beta-CSi, boron on the silicon site (BSi), 3C polytype, charge 0, spin 1/2, about C3v symmetry, nucleus: C with 3 Si at 1.86 Å, with the most spin
functional: HSE06
principal ¹³C hyperfine value (smallest in size): 29.4 MHz
principal ¹³C hyperfine value (middle in size): 29.4 MHz
principal ¹³C hyperfine value (largest in size): 188 MHz
core-polarization part of the isotropic ¹³C hyperfine coupling: -60.3 MHz